Calculated properties

In5NP3As in Cc, Cc-type order, 47% pairs of dissimilar atoms | PBE+D3(BJ) | total-energy difference E − E(ordered Cm): -0.015 meV atom⁻¹
CdTaVO6 in P-1, P-1 order with 33% unlike pairs | GGA-PBEsol | total-energy difference E − E(ordered Cm): -13.45 meV atom⁻¹
CoCu in C2/m, R-3m order | r²SCAN (remark: doubtful: it includes the strain energy of another functional's geometry) | total-energy difference E − E(ordered Cm): -17.89 meV atom⁻¹
AlGa3As2Sb2 in P1, P1 order with 46% unlike pairs | r²SCAN (remark: doubtful: it includes the strain energy of another functional's geometry) | total-energy difference E − E(ordered Cm): -10.90 meV atom⁻¹
ordered Ga0.5Al0.5As in P1, P1 ordering | WC (remark: doubtful: it includes the strain energy of another functional's geometry) | total-energy difference E − E(ordered Cm): -0.068 meV atom⁻¹
InGa3AlN5 in P1, P1 order with 60% unlike pairs | GFN1-xTB (tight binding) | total-energy difference E − E(ordered Cm): 4.405 meV atom⁻¹
SnC8Si in P1, P1 order with 80% unlike pairs | GGA-PBE (remark: doubtful: it includes the strain energy of another functional's geometry) | total-energy difference E − E(ordered Cm): 16.50 meV atom⁻¹
Mg4Zn3O7 in C2/m, C2/m order with 52% unlike pairs | GGA-PBEsol | total-energy difference E − E(ordered Cm): -1.300 meV atom⁻¹
Ge2Sb2Te5 in P1, P1 order with 44% unlike pairs | PBEsol0 (remark: doubtful: it includes the strain energy of another functional's geometry) | total-energy difference E − E(ordered Cm): -3.435 meV atom⁻¹
Al2PAs in Pm | GFN1-xTB (tight binding) | total-energy difference E − E(ordered Cm): -0.516 meV atom⁻¹
ScInN2 in I41/amd | PET-MAD-S 1.6+D3(BJ) (machine-learned potential) | total-energy difference E − E(ordered Cm): 1.834 meV atom⁻¹
NbWCN in Fdd2 | SevenNet-l3i5 (machine-learned potential) | total-energy difference E − E(ordered Cm): -12.12 meV atom⁻¹
ordered Sn0.125Ge0.125Si0.75 in P1, P1-type order, 56% pairs of dissimilar atoms | PET-OMat-S (machine-learned potential) | total-energy difference E − E(ordered Cm): 1.461 meV atom⁻¹
Sc2Nb2AuAg in P-1, P-1 order | optB86b-vdW (remark: doubtful: it includes the strain energy of another functional's geometry) | total-energy difference E − E(ordered Cm): -2.553 meV atom⁻¹
In2GaAlN4 in P1, P1-type order, 67% pairs of dissimilar atoms | LDA (remark: doubtful: it includes the strain energy of another functional's geometry) | total-energy difference E − E(ordered Cm): 0.107 meV atom⁻¹
ordered HgS0.5Se0.5 in Pmc21 | PET-OMat-S (machine-learned potential) | total-energy difference E − E(ordered Cm): -2.070 meV atom⁻¹